{"formula": "LaAlO3", "sg": "Imma", "xc": "r2SCAN", "density [g/cm³]": 6.530, "mean distance to the nearest neighbour [Å]": 2.020, "lattice constant a [Å]": 5.355, "lattice constant b [Å]": 7.565, "lattice constant c [Å]": 5.370, "shortest distance from Al to another atom [Å]": 1.901, "measured": "LaAlO3 (pseudocubic perovskite, R-3c): density 6.51 g/cm³ (single crystal, 298 K)"}
{"formula": "PdCo", "sg": "R-3m", "xc": "LDA", "density [g/cm³]": 11.08, "mean distance to the nearest neighbour [Å]": 2.580, "lattice constant a [Å]": 2.616, "lattice constant c [Å]": 12.55, "mean distance from the Co site to its 12 nearest neighbours [Å]": 2.598}
{"formula": "Ca2PbH6", "sg": "P-3m1", "xc": "PBE", "density [g/cm³]": 3.859, "mean distance to the nearest neighbour [Å]": 2.358, "lattice constant a [Å]": 3.910, "lattice constant c [Å]": 9.536, "mean distance from the H site to its first shell of neighbours [Å]": 2.585}
{"formula": "CuAsTe2", "sg": "P-4m2", "xc": "PBEsol", "density [g/cm³]": 5.873, "mean distance to the nearest neighbour [Å]": 2.619, "lattice constant a [Å]": 4.645, "mean distance from the Te site to its 4 nearest neighbours [Å]": 2.661}
{"formula": "In5N3As2", "sg": "I-4m2", "xc": "PBE", "density [g/cm³]": 6.128, "mean distance to the nearest neighbour [Å]": 2.321, "lattice constant a [Å]": 3.887, "lattice constant c [Å]": 27.48, "mean distance from the N site to its 4 nearest neighbours [Å]": 2.252}
{"formula": "In2GaN2As", "sg": "P3m1", "xc": "PBEsol", "density [g/cm³]": 6.368, "mean distance to the nearest neighbour [Å]": 2.149, "lattice constant a [Å]": 3.582, "lattice constant c [Å]": 9.442, "mean distance from the N site to its 4 nearest neighbours [Å]": 2.126}
{"formula": "HgSnSTe", "sg": "P4/mmm", "xc": "r2SCAN", "density [g/cm³]": 7.426, "mean distance to the nearest neighbour [Å]": 2.845, "lattice constant a [Å]": 4.339, "lattice constant c [Å]": 5.690, "mean distance from the Hg site to its 6 nearest neighbours [Å]": 2.994}
{"formula": "CSi7", "sg": "R3m", "xc": "r2SCAN", "density [g/cm³]": 2.448, "mean distance to the nearest neighbour [Å]": 2.184, "lattice constant a [Å]": 3.672, "lattice constant c [Å]": 36.35, "mean distance from the C site to its 4 nearest neighbours [Å]": 2.123}
{"formula": "zinc-blende GaSb", "sg": "F-43m", "xc": "PBEsol", "density [g/cm³]": 5.568, "mean distance to the nearest neighbour [Å]": 2.647, "lattice constant a [Å]": 6.113, "shortest distance from Ga to another atom [Å]": 2.647, "measured": "density 5.613 g/cm³ (300 K), a = 6.09 Å (single crystal, 300 K)"}
{"formula": "HfMoVC2", "sg": "R3m", "xc": "PBEsol", "density [g/cm³]": 9.827, "mean distance to the nearest neighbour [Å]": 2.114, "lattice constant a [Å]": 3.089, "lattice constant c [Å]": 21.44, "mean distance from the Mo site to its 3 nearest neighbours [Å]": 2.062}
{"formula": "LaSi2NbO8", "sg": "I-4m2", "xc": "r2SCAN", "density [g/cm³]": 4.854, "mean distance to the nearest neighbour [Å]": 1.740, "lattice constant a [Å]": 6.889, "lattice constant c [Å]": 5.997, "mean distance from the La site to its 8 nearest neighbours [Å]": 2.394}
{"formula": "ZrO2", "sg": "C2/m", "xc": "r2SCAN", "density [g/cm³]": 4.584, "mean distance to the nearest neighbour [Å]": 2.008, "lattice constant a [Å]": 13.27, "lattice constant b [Å]": 3.986, "lattice constant c [Å]": 7.064, "β of the conventional cell [°]": 107.2, "measured": "ZrO2 (baddeleyite, P21/c): density 5.69 g/cm³"}
{"formula": "cubic KNbO3", "case": "-0.75% biaxial strain in the (110) plane", "xc": "PBE", "density [g/cm³]": 4.630, "mean distance to the nearest neighbour [Å]": 2.168, "shortest distance from Nb to its first shell of neighbours [Å]": 1.998, "longest distance from Nb to its first shell of neighbours [Å]": 2.010, "strain normal to the (110) plane [%]": 0.495, "measured": "unstrained KNbO3 (cubic perovskite, Pm-3m): density 4.634 g/cm³ (calculated from crystal structure)"}
{"formula": "MgHgSe2", "sg": "R3m", "xc": "LDA", "density [g/cm³]": 5.976, "mean distance to the nearest neighbour [Å]": 2.568, "lattice constant a [Å]": 4.244, "lattice constant c [Å]": 20.46, "mean distance from the Hg site to its 4 nearest neighbours [Å]": 2.621}
{"formula": "simple cubic Sn", "xc": "PBE", "density [g/cm³]": 6.699, "mean distance to the nearest neighbour [Å]": 3.087, "lattice constant a [Å]": 3.087, "mean distance from the Sn site to its 3 nearest neighbours [Å]": 3.087, "measured": "Sn (white (β), I41/amd): density 7.28 g/cm³ (298 K)"}
{"formula": "CdHgS2", "sg": "R3m", "xc": "PBEsol", "density [g/cm³]": 6.227, "mean distance to the nearest neighbour [Å]": 2.535, "lattice constant a [Å]": 4.146, "lattice constant c [Å]": 40.54, "mean distance from the S site to its 4 nearest neighbours [Å]": 2.537}
{"formula": "WMoS6", "sg": "P4/mmm", "xc": "PBE", "density [g/cm³]": 3.817, "mean distance to the nearest neighbour [Å]": 2.337, "lattice constant a [Å]": 6.624, "lattice constant c [Å]": 4.681, "mean distance from the S site to its 2 nearest neighbours [Å]": 2.342}
{"formula": "Au4GaPb", "sg": "R3", "xc": "PBEsol", "density [g/cm³]": 15.13, "mean distance to the nearest neighbour [Å]": 2.777, "lattice constant a [Å]": 5.459, "lattice constant c [Å]": 13.58, "mean distance from the Pb site to its 12 nearest neighbours [Å]": 3.149}
{"formula": "Mg4Zr2SiGeN8", "sg": "P1", "xc": "PBEsol", "density [g/cm³]": 4.027, "mean distance to the nearest neighbour [Å]": 1.928, "lattice constant a [Å]": 5.559, "lattice constant b [Å]": 5.648, "lattice constant c [Å]": 6.752, "mean distance from the Zr site to its 4 nearest neighbours [Å]": 2.046}
{"formula": "BAlN2", "sg": "P3m1", "xc": "PBE", "density [g/cm³]": 3.284, "mean distance to the nearest neighbour [Å]": 1.665, "lattice constant a [Å]": 2.860, "lattice constant c [Å]": 9.395, "mean distance from the B site to its 4 nearest neighbours [Å]": 1.686}
{"formula": "HfCd2", "sg": "P63/mmc", "xc": "PBEsol", "density [g/cm³]": 11.08, "mean distance to the nearest neighbour [Å]": 2.888, "lattice constant a [Å]": 5.594, "lattice constant c [Å]": 8.918, "mean distance from the Hf site to its 16 nearest neighbours [Å]": 3.285}
{"formula": "Pb3SnTi2O9", "sg": "P4/mmm", "xc": "PBEsol", "density [g/cm³]": 8.635, "mean distance to the nearest neighbour [Å]": 2.125, "lattice constant a [Å]": 3.982, "lattice constant c [Å]": 11.88, "mean distance from the Sn site to its 6 nearest neighbours [Å]": 2.020}
{"formula": "VWCrN3", "sg": "P3m1", "xc": "r2SCAN", "remark": "doubtful: the cells may be in different spin or electronic states, so their differences needn't come from the stated change", "density [g/cm³]": 10.07, "mean distance to the nearest neighbour [Å]": 2.083, "lattice constant a [Å]": 2.788, "lattice constant c [Å]": 8.050}
{"formula": "Au7Pd3Sn2Bi3", "sg": "P3m1", "xc": "PBE", "density [g/cm³]": 12.54, "mean distance to the nearest neighbour [Å]": 2.836, "lattice constant a [Å]": 4.610, "lattice constant c [Å]": 18.43, "mean distance from the Pd site to its first shell of neighbours [Å]": 2.939}